Calculated properties

regular C-C bond with added 2 F near the interface of SiO2 on the polar faces of 4H-SiC (model 4), 1.1 Å into the 4H-SiC from interface 1, the Si face, (0001), of 4H-SiC against SiO2 / hybrid DFT (HSE06) (remark: one site in one model; the passivant doesn't stay bonded at the defect; the defect moves or rebonds away from this site; this method missed its lab check) / transition level above valence band of 4H-SiC (+2/+1): 0.09 eV / transition level above valence band of 4H-SiC (+1/0): 0.26 eV / transition level above valence band of 4H-SiC (0/-2): 1.81 eV